Calculated properties

Q: What does DFT-r2SCAN give for Ca₃RhIn₃Ge₂ (P6̄2m)?
A: The DOS at E_F is 0.63 per eV per atom.

Task: estimate the r²SCAN+rVV10 result for Ba₆PdSb₂ (P6̄2m).
Answer: DOS at E_F 0.86 per eV per atom

Q: What does DFT-r2SCAN give for Pd5Bi3 (Cmcm)?
A: The DOS at E_F is 0.52 per eV per atom.

Q: What does DFT-r2SCAN give for EuGdMg₂ (P4/mmm)?
A: The DOS at E_F is 0.92 per eV per atom.

Task: estimate the DFT-r2SCAN result for CaCo₃As₂ (C2/m).
Answer: DOS at E_F 0.49 per eV per atom

Task: estimate the r²SCAN+rVV10 result for ordered GeTe₀.₅Se₀.₅ (Pm).
Answer: DOS at E_F 0.003 per eV per atom

Q: What does DFT-r2SCAN give for Cr₂Rh₅Ge (Pbam)?
A: The DOS at E_F is 0.81 per eV per atom.

Q: What does DFT-r2SCAN give for Co₃MnN₄ (I4̄2m)?
A: The DOS at E_F is 0.31 per eV per atom.